| formula | space group | system | functional | remark | result |
|---|---|---|---|---|---|
| TlYO₂ | R3̄m, No. 166 | - | r²SCAN | - | energy of formation -2.57 eV/atom |
| AlIBr₄ | C2/c, No. 15 | - | HSE06 | - | theoretical least direct gap 2.48 eV |
| Li₅NdB₁₆O₂₈ | P1, No. 1 | compare: mixture | PBEsol | 4f levels left out | band gap in PBEsol 4.90 eV |
| Sc₄Ru₇Ge₆ | Im3̄m, No. 229 | - | PBEsol, quasi-harmonic to first order | - | mean linear thermal expansion at 300 K by PBEsol 9.2 10⁻⁶/K; mean linear thermal expansion from 300 to 1000 K by PBEsol 9.9 10⁻⁶/K; mean Grüneisen parameter at 300 K by PBEsol 1.91; thermal pressure coefficient at 300 K by PBEsol 4.89 MPa/K |
| TaPb7Se2 | P3m1 | - | r2SCAN+rVV10 | - | density 10.65 g/cm³; energy above competing phases 15 meV/atom; cohesive energy 3.84 eV/atom; states at Fermi level 0.45 per eV per atom |
| Ca3H4(CN2) | R-3m | - | r2SCAN+rVV10 | - | volume 13.6 Å³/atom |
| ZrAl₄C₄ | P3̄m1, No. 164 | - | r2SCAN+rVV10 | - | density 3.88 g/cm³; energy above competing phases 20 meV/atom; cohesive energy 6.16 eV/atom; states at Fermi level 0.08 per eV per atom |
| Sc2CN | R-3m | - | r²SCAN | - | energy of formation -1.17 eV/atom |
| W₂MoS₆ | Cm, No. 8 | - | r2SCAN+D4 | - | density-of-states mass of the electrons 1.33 mₑ; electrons' least distance to the next band, among the states near their edge 0.06 eV; electron mass in the lightest direction 0.40 mₑ; electron mass in the heaviest direction 4.09 mₑ; electrons' distance to the next band at their edge 0.23 eV; density-of-states mass of the holes 0.80 mₑ |
| Nd3TaO7 | C2221 | temperature: 300 | Boltzmann equation in PET-OMat, on a structure that the potential relaxed and DFT didn't | - | mean lattice thermal conductivity at 300 K by the Boltzmann equation in a learned potential 3.05 W/(m K); lattice thermal conductivity in its best direction at 300 K by the Boltzmann equation in a learned potential 4.34 W/(m K); lattice thermal conductivity in its worst direction at 300 K by the Boltzmann equation in a learned potential 2.15 W/(m K); ratio of the best direction's lattice thermal conductivity to the worst's at 300 K by the Boltzmann equation in a learned potential 2.02; mean lattice thermal conductivity with one isotope of each element at 300 K by the Boltzmann equation in a learned potential 3.06 W/(m K); mean width of the phonons, as a share of their frequency, at 300 K by the Boltzmann equation in a learned potential 3.1 % |
| Lu₃Ru₃SiAs₂ | P6̄2m, No. 189 | - | r²SCAN | - | density 10.92 g/cm³; energy above competing phases -28 meV/atom; cohesive energy 5.80 eV/atom; states at Fermi level 0.23 per eV per atom |
| MoZn9 | R-3m | - | a learned potential, Reuss's bound at 300 K, on a structure that the potential relaxed and DFT didn't | - | Reuss bulk modulus at 300 K by a learned potential 92.5 GPa |
| Ag2HgI4 | I-4 | - | r2SCAN+D4 | - | holes' least distance to the next band, among the states near their edge 0.00 eV; hole mass in the lightest direction 0.94 mₑ; hole mass in the heaviest direction 0.96 mₑ; holes' distance to the next band at their edge 0.00 eV |
| La2O2Te | I4/mmm | temperature: 300 | r²SCAN | - | share of the heat-carrying phonons' scattering that is by four-phonon collisions at 300 K by the Boltzmann equation in r2SCAN 13 %; free path beyond which half of the heat is carried at 300 K by the Boltzmann equation in r2SCAN 25.3 nm |
| Y₂SiCl₂ | P6₃mc, No. 186 | - | HSE06 | - | theoretical band gap 0.35 eV |
| CeNi₂Zn | Fm3̄m, No. 225 | - | PBEsol | - | energy of formation -0.21 eV/atom |